HSE06-D3(BJ)//r²SCAN+rVV10 gives the reaction SiH4(g) → SiH3* + H* (dissociative adsorption; SiH3 goes to the Al atom and H to the N atom) at two top atoms that surface each other across a trough (bare Al and bare N) on clean (10-10) surface of AlN (1.23 nm² cell) (remark: r2SCAN+rVV10 missed its lab check on barriers) an activation barrier (from the adsorbed state) of 0.56 eV, a transition-state energy (relative to the separated reactants) of -0.10 eV and a reverse barrier of 1.72 eV.
rev-vdW-DF2//r²SCAN+rVV10 predicts that the reaction O-H* + SiMe3(NMe2) → O-SiMe3* + HNMe2 (SiMe3(NMe2) = (dimethylamino)trimethylsilane) on amorphous SiO₂ with 4.1 OH/nm² (1.45 nm² cell) (remark: r2SCAN+rVV10 missed its lab check on barriers; one patch of a glass that a learned potential made; the saddle may be that of another motion; the slab has a lower form) has an activation barrier (from the adsorbed state) of 0.61 eV and a transition-state energy (relative to the separated reactants) of -0.45 eV.
r²SCAN+rVV10 predicts that the etch step (*N)2SiF2 + FNO(g) → (*N)SiF3 + *N(NO) (FNO breaking the Si-N back bond; once the site has reacted with 1 HF) on amorphous Si₃N₄ surface with 4.3 F/nm² and 4.3 NH/nm² (at the Si that starts bonded to F at 1.58, F at 1.58, N at 1.72 and N at 1.74 Å, whose 1.72 Å bond breaks, 1.16 nm² cell) (remark: this method missed its lab check on barriers; a lower path may exist; its edge-sharing tetrahedra may be unusually reactive; one patch of a glass that a learned potential made; one site of one small amorphous model; the surface is metastable, as it has a lower form) has an activation barrier (from the adsorbed state) of 0.69 eV, a transition-state energy (relative to the separated reactants) of 0.21 eV, a reverse barrier of 1.41 eV and an overall barrier (largest rise from any state to a later one) of 0.69 eV.
r²SCAN+rVV10 predicts that the reaction SiH3CH3(g) → SiH2CH3* + H* (dissociative adsorption) at neighbouring atoms of two dimers in one row (bare Ge and bare Ge) on adsorbate-free Si(001)-(2×1) (2.36 nm² cell) (remark: this method missed its lab check on barriers; a state with two lone dangling bonds may have a lower, spin-polarized form) has an activation barrier (from the adsorbed state) of 0.58 eV, a transition-state energy (relative to the separated reactants) of 0.08 eV, a reverse barrier of 1.73 eV and an overall barrier (largest rise from any state to a later one) of 0.58 eV.
optB88-vdW//r²SCAN+rVV10 gives the reaction Si-H* + HfCl4 → Si-Cl* + HfHCl3 on Si(100)-(2×1) with two H per dimer, one on each dimer atom (1.18 nm² cell) (remark: r2SCAN+rVV10 missed its lab check on barriers) an activation barrier (from the adsorbed state) of 1.16 eV and a transition-state energy (relative to the separated reactants) of 0.59 eV.
RPBE//r²SCAN+rVV10 predicts that the reaction H(g) + F* → HF(g) (abstraction by a radical) at a surface C atom at a step's edge on otherwise hydrogen-covered (0001) face of 4H-SiC with bilayer steps (a neighbouring C bears H, 2.62 nm² cell) (remark: r2SCAN+rVV10 missed its lab check on barriers; a barrierless path may exist) has an activation barrier (from the adsorbed state) of 0.47 eV, a transition-state energy (relative to the separated reactants) of 0.57 eV, a reverse barrier (from the adsorbed products) of 2.57 eV and an overall barrier (largest rise from any state to a later one, desorption included) of 0.57 eV.
ωB97M-V//r²SCAN+rVV10 gives the reaction OH* + MeSO3H → O3SMe* + H2O (surface group's replacement) on hydroxylated MgO(111) (bridging OH coverage 13.1 nm⁻²) (0.91 nm² cell) (remark: not checked against measurements; a higher saddle may lie on the way; a lower path may exist; the saddle covers only a later part of the step; the saddle may be that of another motion) an activation barrier (from the start of the path) of 0.98 eV, a transition-state energy (relative to the separated reactants) of -0.64 eV and a reverse barrier (from an intermediate) of 1.13 eV.
HSE06-D3(BJ)//r²SCAN+rVV10 predicts that the reaction GeH4(g) → GeH3* + H* (dissociative adsorption) at the two atoms of one dimer (bare Si and bare Si) on clean 2×1-reconstructed Si(001) surface with one Ga atom at the nearest like surface site to which the reaction site is not bonded (2.36 nm² cell) (remark: r2SCAN+rVV10 missed its lab check on barriers) has an activation barrier (from the adsorbed state) of 0.41 eV, a transition-state energy (relative to the separated reactants) of -0.14 eV, a reverse barrier of 2.35 eV and an overall barrier (largest rise from any state to a later one) of 0.41 eV.